Simulation summary

Crystal, Symmetry, System, Theory, Remark, Result
Co4AlIn2Ge, Pmmm, ε_biax = +4.5% in the (001) plane, PBEsol+SOC, -, "density of states within about 0.2 eV of the Fermi level 0.602 states/eV per atom; largest spin moment on one atom 0.626 μB; largest orbital moment on one atom, in size 0.039 μB"
SrCaSb, I4/mmm, -, vdW-DF-C09, doubtful: the gap is so narrow that the bands may be crossed or inverted, theoretical band gap 0.07 eV
MnCoRuSn, Pmmm, -, HSEsol, -, net moment 1.29 μB/atom
Ba2SrTl2AsP3, Cm, -, DFT-LDA, -, density of states within about 0.2 eV of the Fermi level 0.120 states/eV per atom
ScGaSb2S6, Pm, -, DFT (PBEsol), doubtful, static permittivity 34.7
ScTe, P63/mmc, ε_biax = +1.6% in the (0001) plane, optB86b-vdW, -, "density of states within about 0.2 eV of the Fermi level 0.601 states/eV per atom; energy relative to the unstrained cell 2.958 meV/atom; mean in-plane stress, positive in tension 1.238 GPa"
ZnCrF6, R-3, -, DFT (PBEsol), -, lowest optical phonon at the zone centre (negative if imaginary) 110.8 cm⁻¹
Cs2TlIrCl6, Fm-3m, -, DFT-LDA, -, volume 27.7 Å³/atom